Formula; Symmetry; Case; Method; Remark; Result
La3Re2O10 (lanthanum rhenium oxide); #12; biaxial ε∥ = -2.25%, (001) plane; LAK; -; net magnetization 0.07 μB per atom
Sb3AsSe3; #160; -1.2% [1-100] uniaxial strain; PBE+D3; -; computed band gap 0.67 eV
CaCuOSe; Cmcm; -; MACE-MPA-0 (machine-learned potential); doubtful: it relaxed to a cell whose proportions differ from the given one's by over 8%; E_f -1.42 eV atom⁻¹
InGa2AlAs4 (indium gallium aluminum arsenide); #115; -3.6% [100] uniaxial strain; PW91; -; "elastic strain energy 10.36 meV atom⁻¹; uniaxial stress (+ tensile, − compressive) -3.679 GPa"